Crystal & Space group & System & Method & Shortest In–In distance [Å] \\
\hline
Hf9In2Ga25 & Imm2 & middle pair & r²SCAN & 3.840 \\
orthorhombic In$_2$B$_{25}$P$_{27}$ & Imm2 & close pair & HSE & 3.158 \\
triclinic Ru$_2$Zn$_{11}$In & P1 & close pair & r²SCAN & 2.896 \\
triclinic La$_6$Cu$_3$Zn$_{10}$In$_2$Ga$_9$ & P1 & middle pair & r²SCAN & 4.477 \\
triclinic Ga$_2$Al$_9$InP$_6$Sb$_6$ & P1 & middle pair & HSE & 4.404 \\